r²SCAN gives Hg$_{4}$Mg$_{2}$PbS$_{7}$ [R3m, no. 160] a hole effective mass m$_{h}$* harmonically averaged over directions of 0.287 m0.
GLLB-SC gives hafnia [Pbcn, no. 60] (remark: doubtful) a hole effective mass m$_{h}$* harmonically averaged over directions of 2.888 m0.
r²SCAN predicts that Cd$_{4}$HgS$_{4}$Te [Cm, no. 8] (remark: doubtful) has a hole effective mass m$_{h}$* harmonically averaged over directions of 0.510 m0.
BLYP+D3(BJ) gives HgMg$_{3}$S$_{6}$Zn$_{2}$ [Cm, no. 8] a hole effective mass m$_{h}$* harmonically averaged over directions of 0.628 m0.
SCAN+rVV10 predicts that C$_{2}$H$_{6}$Mg [P2$_{1}$/c, no. 14] (using the C$_{2}$H$_{6}$Zn cell parameters) has a hole effective mass m$_{h}$* harmonically averaged over directions of 1.987 m0.
WC gives Cd$_{2}$MgSe$_{3}$ [P3m1, no. 156] a hole effective mass m$_{h}$* harmonically averaged over directions of 0.240 m0.
mBJ predicts that S$_{4}$Se$_{4}$SiSn$_{3}$ [P2/m, no. 10] (under biaxial strain of +0.75% in the (100) plane) (remark: doubtful) has a hole effective mass m$_{h}$* harmonically averaged over directions of 0.607 m0.
AM05 gives AgCuF$_{2}$S$_{2}$Sr$_{2}$ [P$\bar{4}$m2, no. 115] a hole effective mass m$_{h}$* harmonically averaged over directions of 0.883 m0.
PBEsol predicts that SrLa2SnO6 [R-3] (on the lattice of CaLa2SnO6) has a hole effective mass m$_{h}$* harmonically averaged over directions of 1.082 m0.
TPSS gives O$_{3}$SSn [P2$_{1}$/m, no. 11] a hole effective mass m$_{h}$* harmonically averaged over directions of 1.114 m0.
r²SCAN gives potassium hexafluorostannate(IV) [Fm$\bar{3}$m, no. 225] (using the Tl$_{2}$SnF$_{6}$ cell parameters) (remark: doubtful) a hole effective mass m$_{h}$* harmonically averaged over directions of 4.973 m0.
r²SCAN gives Ba$_{2}$O$_{8}$SrTa$_{2}$ [R$\bar{3}$m, no. 166] (using the Ba$_{2}$SrV$_{2}$O$_{8}$ cell parameters) a hole effective mass m$_{h}$* harmonically averaged over directions of 2.596 m0.